Ag2AlF6K in #148 by PBEsol => lattice constant a 5.952 Å, lattice constant c 14.06 Å
MoTi4 in #11 by r2SCAN => energy of formation 0.01 eV per atom
AgZn2Zr(110) surface in #225, 6.8-Å-thick slab by r²SCAN+SOC => work function 4.30 eV
Nb2MnSi2 in P4/mbm, (100) surface, 9.5 Å film by HSE06 (remark: not the ground state) => calculated band gap 0.00 eV